Calculated properties

At the DFT (r2SCAN) level, As substituting for Si in Mg3Y3PtSi2 (P31m) (1 in 12) shows a mean density of states in a window of roughly ±0.4 eV centred on E_F of 0.320 states/eV per atom.
According to hybrid DFT (HSE06), Nb at the Zr position (Nb_{Zr}) (site 1 of 2) in TiZr2HfN4 (P4mm) (1/8 substitution) has a mean density of states in a window of roughly ±0.4 eV centred on E_F of 0.285 states/eV per atom.
According to optPBE-vdW, a neutral Pt monovacancy (V_{Pt}) in CuPtNb (P-6m2) (36-atom supercell) has a mean density of states in a window of roughly ±0.4 eV centred on E_F of 0.565 states/eV per atom.
According to HSEsol, Ba2Al4Si3Ge (C222) has a mean density of states in a window of roughly ±0.4 eV centred on E_F of 0.265 states/eV per atom.
According to DFT (PBEsol), Hf2Zr2N3 (P-1) has a mean density of states in a window of roughly ±0.4 eV centred on E_F of 0.361 states/eV per atom.
According to DFT (r2SCAN), a neutral Nb-on-Si antisite defect (Nb_{Si}) in Ni2NbSi2 (I4/mmm) (25-atom supercell) has a mean density of states in a window of roughly ±0.4 eV centred on E_F of 0.495 states/eV per atom.
According to DFT (r2SCAN), Se at the S position (Se_{S}) in InSc2S (R-3m) (1/7 substitution) has a mean density of states in a window of roughly ±0.4 eV centred on E_F of 0.472 states/eV per atom.
At the r2SCAN+SOC level, InCaSr2N (P4/mmm) shows a mean density of states in a window of roughly ±0.4 eV centred on E_F of 0.766 states/eV per atom.
At the optPBE-vdW level, Mo3TaGe4Si4 (Pm) shows a mean density of states in a window of roughly ±0.4 eV centred on E_F of 0.224 states/eV per atom.
At the DFT (r2SCAN) level, Mn2N (P-31m) shows a mean density of states in a window of roughly ±0.4 eV centred on E_F of 0.488 states/eV per atom, a spin polarization P close to the Fermi level of -1.82 % and a largest local magnetic moment (spin contribution) of 2.508 Bohr magnetons. Experiment gives Mn2N (ξ-Fe2N type, Pbcn) an ordered moment of 1.4 μB (for Mn, 230 K, neutron diffraction).
At the DFT (r2SCAN) level, Cu at the Zn position (Cu_{Zn}) in Ga2ZnMg5 (P63/mmc) (1/6 substitution) shows a mean density of states in a window of roughly ±0.4 eV centred on E_F of 0.252 states/eV per atom.
At the DFT (LDA) level, a neutral Ta-on-Mo antisite defect (Ta_{Mo}) in MoWTa2N4 (P3m1) (32-atom supercell) shows a mean density of states in a window of roughly ±0.4 eV centred on E_F of 0.286 states/eV per atom.